PBE0-D3(BJ) gives the gas-phase reaction BH2F → BHF + H a B-H distance to the leaving ligand in the reactant of 1.197 Å, a total Wiberg-Mayer bond order to the leaving ligand of 0.97, a relaxed force constant of the bond that breaks of 375 N/m, a Bader charge on the leaving ligand in the reactant of -0.63 e and an electronic dissociation energy to unrelaxed fragments of 444 kJ/mol. PBE0-D3(BJ) predicts that the gas-phase reaction BH2Et → BHEt + H has a B-H distance to the leaving ligand in the reactant of 1.199 Å, a total Wiberg-Mayer bond order to the leaving ligand of 0.98, a relaxed force constant of the bond that breaks of 365 N/m, a Bader charge on the leaving ligand in the reactant of -0.64 e and an electronic dissociation energy to unrelaxed fragments of 444 kJ/mol. PBE0-D3(BJ) gives the gas-phase reaction BH2(NMe2) → BH(NMe2) + H a B-H distance to the leaving ligand in the reactant of 1.197 Å, a total Wiberg-Mayer bond order to the leaving ligand of 0.98, a relaxed force constant of the bond that breaks of 369 N/m, a Bader charge on the leaving ligand in the reactant of -0.64 e and an electronic dissociation energy to unrelaxed fragments of 451 kJ/mol. PBE0-D3(BJ) predicts that the gas-phase reaction BH2(SiH3) → BH(SiH3) + H has a B-H distance to the leaving ligand in the reactant of 1.195 Å, a total Wiberg-Mayer bond order to the leaving ligand of 0.99, a relaxed force constant of the bond that breaks of 373 N/m, a Bader charge on the leaving ligand in the reactant of -0.62 e and an electronic dissociation energy to unrelaxed fragments of 436 kJ/mol.